PBEsol on r²SCAN geometries run on (100)-oriented Si0.5Ge0.5 (2×1 surface reconstruction, termination of 1 Cl/dimer atom), one impact of a neutral 50 eV Ar atom, at normal incidence, aiming point 0.1 Å from the highest-lying atom (Cl), impact line 0.10 Å from Cl 2.0 Å higher than the top and 0.75 Å from Ge at the top, slab temperature 0 K, at the maximum of the force on the projectile (remark: not checked against measurements; one trajectory, not a mean) finished: E_pot − E_pot(slab at rest, projectile at ∞) = 25.52 eV